Simulation summary

| formula | symmetry | system | method | remark | result |
|---|---|---|---|---|---|
| c-Si | - | Au at a substitutional site adjacent to Te at a substitutional site, charge +1, spin 1, about C3v symmetry, nucleus: Si with 3 Si at 2.32 to 2.34 Å and 1 Au at 2.40 Å, 2.4 Å from the atom with the most spin, mean of 3 alike | DFT-HSE06 | the ground state is unsure; the isotropic part lacks core polarization | principal ²⁹Si hyperfine value (smallest in size) -25.0 MHz; principal ²⁹Si hyperfine value (middle in size) -25.5 MHz; principal ²⁹Si hyperfine value (largest in size) -71.6 MHz |
| H/Ru(0001) (1 ML, fcc hollow) | - | N atom (in C16H40N4Ta, which has no bond to the surface; bonded to C and Ta) of reacted Ta(NtBu)(NEt2)3 (turned into C16H40N4Ta (with H from the slab, with no bond to the surface)), coverage 0.63 × 10¹⁴ cm⁻² | r²SCAN ΔSCF on r²SCAN+rVV10 geometries | its lab check passed, but had no case like this; other products may be lower; the hole is probably overscreened in this small cell; a charge-transfer final state, so the main line may lie higher | core-level N 1s binding energy (from the Fermi level, calibrated to one measured line) 397.96 eV |
| reaction Rh(EtCp)(cod)* → Rh(cyclo[CH2CH2CHCHCH2CHCHCH])(EtCp)* + H* on Rh(111) precovered with 10.2 H per nm² | - | 1.57 nm² cell, cod: 1,5-cyclooctadiene | rev-vdW-DF2 | this method missed its lab check on clean surfaces' barriers | activation barrier from the adsorbed reactant 0.56 eV; energy of the transition state less that on the clean surface, both relative to the gas 0.08 eV |
| OsSi | Pm-3m | free-standing 0.87 nm diameter [111] nanowire, 24 atoms per repeat, as Os12Si12 | PBEsol on rescaled r²SCAN geometries | - | density of states at the Fermi level 0.875 states/(eV atom) |
| amorphous Ga-Zn oxide (Ga:Zn = 1:2) | - | O atom (bonded to 1 Ga and 2 Zn at 1.84 to 1.94 Å) (the lower in coupling of 2 such), defect-free, quenched sample 5 | LAK on r²SCAN geometries | such values missed their lab check; a learned potential made the glass | quadrupole coupling C_Q of ¹⁷O 4.90 MHz |
| bare Nb(110) | - | ordered monolayer of the amine C8H19N (R-NH2 → RNH2*, R = octyl), 4.34 molecules per nm², 1 per cell | rev-vdW-DF2 | this kind of calculation missed its lab check | monolayer thickness (from the uncoated surface's top atom to the molecules', not counting H) 11.1 Å |
| reaction [Ge(OH)₄] + C₆H₆O ⇌ [Ge(C₆H₅O)(OH)₃(H₂O)] in aqueous solution | - | ligand, in any protonation state: phenolate | LC-ωPBE-D3(BJ)/SMD//B3LYP-D4 with no outer waters | not checked against measurements, and ωB97M-V/SMD's mean absolute error on binding constants is 9.3 log units | log10 of the equilibrium constant at 25 °C -7.7 |
| amorphous indium gallium zinc oxide with an atomic ratio of In:Ga:Zn = 10:1:1 | - | O atom (neighbours In at 2.13 Å (which has 5 O), In at 2.14 Å (5 O), In at 2.29 Å (5 O), In at 2.29 Å (5 O); 2.79 Å from the defect) at an O vacancy (charge +2; the missing O was bonded to 3 In and 1 Zn; nearest metals In at 2.0 Å, Zn at 2.2 Å, In at 2.2 Å, In at 2.9 Å and Zn at 3.1 Å) | r²SCAN with half a core hole | such values missed their lab check; a learned potential made the glass; includes a lasting rearrangement of the glass | shift of the onset of the O K-edge absorption (relative to the same atom without the defect) 0.28 eV; shift of the centroid of the O K-edge absorption (relative to the same atom without the defect) -0.13 eV |
| SnF₄ in its bulk form | I4/mmm | etch reaction SnF4(s) + 3 CF3COOH(g) → SnF(CF3COO)3(g) + 3 HF(g) | HSE06-D3(BJ)//r²SCAN+rVV10 | only r2SCAN+rVV10 has a lab check's verdict | overall reaction energy per atom removed 1.56 eV |
| α-AlF₃(01-12) plus one AlF₃ unit | - | ligand transfer F* + TiCl4 → Cl* + TiFCl3, which hands Cl to the added Al atom (originally bonded to 5 F; already with 2 Cl in place of as many F), lateral cell area of 1.92 nm² | rev-vdW-DF2//r²SCAN+rVV10 | not checked against measurements; other bonds change too | reaction energy (from the separated reactants to the adsorbed products, before desorption) -0.96 eV |
| N dangling-bond site backed by two Si with H added, close to the Si₃N₄/polar-GaN interfaces | - | 5.3 Å from the Ga-face GaN (0001) interface (interface 1) into the amorphous Si₃N₄ | HISS | one site in one model; shallow levels aren't counted; a lower structure may be missing; a form with H as a separate proton is probably lower | stable charge across the gap of GaN 0.00 e |
| hydroxylated anatase TiO₂(001) slab with 4.7 terminally bound OH per nm² of surface | - | C atom (bonded to 3 H and In; one of 3 alike) of intact adsorbed InMe3, coverage 0.78 × 10¹⁴ cm⁻² | PBEsol ΔSCF on r²SCAN+rVV10 geometries | its lab check passed, but had no case like this; the real surface's full reconstruction is left out | core-level C 1s binding energy (from the vacuum level of the adsorbate-free surface, calibrated to one measured line) 288.62 eV |
| homogeneous gas reaction in which ZrH₂Cl₂ and SiH₄ swap ligands to yield ZrH₃Cl and SiH₃Cl | - | - | CCSD(T)//ωB97X-D3(BJ) | not checked against measurements; the saddle lies below the separated products; its basis overbinds saddles with such heavy atoms, so the barrier is probably too low | activation enthalpy at 298 K (from separated reactants, singlet path) 100.6 kJ/mol |
| atomic H adsorbed on Al/Ir-terminated IrAl(110) precovered with 7.8 Cl per nm² | - | 1.02 nm² cell | RPBE//rev-vdW-DF2 | the same calculation in rev-vdW-DF2 missed its lab check on clean surfaces | formation energy (against H2(g)) -0.15 eV; change in adsorption energy from the clean surface (positive if weaker) 0.37 eV |
| sinoite (Si₂N₂O) | - | W interstitial, at the energy minimum of the migration path | DFT-HSE06 | not checked against measurements | relaxation volume (charge +2, Fermi level at the valence band top) -2.1 Å³; relaxation volume (charge +2, Fermi level at the conduction band bottom) 16.4 Å³ |
| a 6-layer stack of MoS2 in AbA BcB AbA CaC AbA BcB stacking | - | sites lettered from the bottom, anions in capitals | r²SCAN+rVV10 | not checked against measurements | valence band maximum relative to the vacuum above (at Γ) -5.555 eV; share of the valence band maximum on layer 1 from the bottom 7 %; share of the valence band maximum on layer 2 from the bottom 32 %; share of the valence band maximum on layer 3 from the bottom 32 %; share of the valence band maximum on layer 4 from the bottom 18 %; share of the valence band maximum on layer 5 from the bottom 9 % |